First-principles data

| Compound | Symmetry | Case | Functional | Band gap calculated with PBEsol+U+V [eV] |
|---|---|---|---|---|
| V3MoO6 | R3 | element: V | PBEsol+U+V (U and V by linear response) | 2.89 |